Computed values

## U2Co21B6 (Fm-3m), dilute Te solute
r²SCAN results
remark: it replaces U
enthalpy of solution at saturation: 2.30 eV
volume change: 0.7 Å³ per solute atom

## L12 scandium trialuminide, dilute solid solution of molybdenum
r²SCAN results
remark: it replaces Sc
enthalpy of solution at saturation: 0.98 eV
volume change: -10.4 Å³ per solute atom

## Ti4GeSi7 (P-1), dilute Ga solute
r²SCAN results
remark: it replaces Ge
enthalpy of solution at saturation: -0.33 eV
volume change: -0.3 Å³ per solute atom

## Cr₆CN₂ (P3̄1m, No. 162), dilute solid solution of tin
r²SCAN results
remark: it replaces Cr
enthalpy of solution at saturation: 3.09 eV
volume change: 10.4 Å³ per solute atom

## TiW (Fd3̄m, No. 227), dilute solid solution of copper
r²SCAN results
remark: it replaces Ti
enthalpy of solution at saturation: 0.73 eV
volume change: -5.1 Å³ per solute atom

## hexagonal Mn₃Sn, dilute solid solution of aluminum
r²SCAN results
remark: it replaces Sn
enthalpy of solution at saturation: 0.32 eV
volume change: -7.8 Å³ per solute atom

## Nb4N5 (I4/m), dilute Si solute
r²SCAN results
remark: it replaces Nb
enthalpy of solution at saturation: 2.79 eV
volume change: -4.7 Å³ per solute atom

## Cr₂As (P6̄2m, No. 189), dilute solid solution of calcium
r²SCAN results
remark: it replaces Cr
enthalpy of solution at saturation: 0.66 eV
volume change: 13.2 Å³ per solute atom

## Nb₅Te₄ (I4/m, No. 87), dilute solid solution of manganese
r²SCAN results
remark: it replaces Nb
enthalpy of solution at saturation: 0.42 eV
volume change: -0.5 Å³ per solute atom
impurity magnetic moment: 3.9 μB

## La3Ni13B2 (P6/mmm), dilute Ca solute
r²SCAN results
remark: it replaces La
enthalpy of solution at saturation: -0.03 eV
volume change: -5.1 Å³ per solute atom

## khatyrkite (copper dialuminide), dilute solid solution of antimony
r²SCAN results
remark: it replaces Al
enthalpy of solution at saturation: 1.46 eV
volume change: 10.0 Å³ per solute atom
strongest solute–vacancy binding energy among neighboring sites: 0.32 eV

## Hf₃Ge₂ (P4/mbm, No. 127), dilute solid solution of silver
r²SCAN results
remark: it replaces Hf
enthalpy of solution at saturation: 0.97 eV
volume change: -2.7 Å³ per solute atom

## ScMnSi₂ (Pbam, No. 55), dilute solid solution of gallium
r²SCAN results
remark: it replaces Si
enthalpy of solution at saturation: 0.17 eV
volume change: 4.1 Å³ per solute atom

## Sc₃GaN (Pm3̄m, No. 221), dilute solid solution of barium
r²SCAN results
remark: it replaces Sc
enthalpy of solution at saturation: 3.21 eV
volume change: 21.2 Å³ per solute atom

## HgTe (F-43m), dilute Ge solute
r²SCAN+rVV10 results
remark: it replaces Hg
enthalpy of solution at saturation: 0.96 eV
volume change: 6.6 Å³ per solute atom

## Ti3O (P-31c), dilute Ba solute on Ti's site
r²SCAN results
enthalpy of solution at saturation: 4.99 eV
volume change: 11.6 Å³ per solute atom

## D023-ZrGa3 (I4/mmm), dilute Se solute
r²SCAN results
remark: it replaces Ga
enthalpy of solution at saturation: 2.05 eV
volume change: 5.3 Å³ per solute atom

## ErPdAs (Pnma, No. 62), dilute solid solution of tin
r²SCAN results
remark: it replaces As
enthalpy of solution at saturation: 1.61 eV
volume change: 9.0 Å³ per solute atom

## Mo3Co2N (P4132), dilute Ni solute
r²SCAN results
remark: it replaces Co
enthalpy of solution at saturation: -0.11 eV
volume change: -0.2 Å³ per solute atom
impurity magnetic moment: 0.1 μB

## platinum digermanide (Pnnm, No. 58), dilute solid solution of copper
r²SCAN results
remark: it replaces Pt
enthalpy of solution at saturation: 0.44 eV
volume change: -2.8 Å³ per solute atom

## Ti₇VN₈ (Fm3̄m, No. 225), dilute O substituting for N
r²SCAN results
enthalpy of solution at saturation: 0.33 eV
volume change: 1.0 Å³ per solute atom

## Nb₃Si₂ (P4/mbm, No. 127), dilute solid solution of calcium
r²SCAN results
remark: it replaces Nb
enthalpy of solution at saturation: 1.57 eV
volume change: 7.5 Å³ per solute atom

## L10 iron platinum (P4/mmm, No. 123), dilute solid solution of tin
r²SCAN results
remark: it replaces Fe
enthalpy of solution at saturation: 0.58 eV
volume change: 7.9 Å³ per solute atom

## delta-tantalum mononitride, dilute Nb substituting for Ta
r²SCAN results
enthalpy of solution at saturation: 0.17 eV
volume change: 0.6 Å³ per solute atom

## V₃GeC (Cmcm, No. 63), dilute solid solution of molybdenum
r²SCAN results
remark: it replaces V
enthalpy of solution at saturation: 0.53 eV
volume change: 2.6 Å³ per solute atom

## V₅SiC₂ (I4/mcm, No. 140), dilute O substituting for C
r²SCAN results
enthalpy of solution at saturation: 1.69 eV
volume change: 0.3 Å³ per solute atom

## Co2Ta9S6 (P-62m), dilute Ga solute
r²SCAN results
remark: it replaces Co
enthalpy of solution at saturation: 0.28 eV
volume change: 2.4 Å³ per solute atom

## C15 LaNi₂ (Fd3̄m, No. 227), dilute solid solution of platinum
r²SCAN results
remark: it replaces Ni
enthalpy of solution at saturation: 0.49 eV
volume change: 6.6 Å³ per solute atom

## Yb₅Pb₃ (P6₃/mcm, No. 193), dilute solid solution of aluminum
r²SCAN results
remark: it replaces Pb
enthalpy of solution at saturation: 0.98 eV
volume change: -5.4 Å³ per solute atom

## NiCu7 (Fm-3m), dilute Mn solute
r²SCAN results
remark: it replaces Cu
enthalpy of solution at saturation: 0.61 eV
volume change: 3.0 Å³ per solute atom
impurity magnetic moment: 3.8 μB

## Ni₃Sn₄ (C2/m, No. 12), dilute solid solution of ruthenium
r²SCAN results
remark: it replaces Ni
enthalpy of solution at saturation: 0.46 eV
volume change: 5.5 Å³ per solute atom

## Y₅Pd₂In₄ (Pbam, No. 55), dilute solid solution of phosphorus
r²SCAN results
remark: it replaces Pd
enthalpy of solution at saturation: 1.44 eV
volume change: 0.0 Å³ per solute atom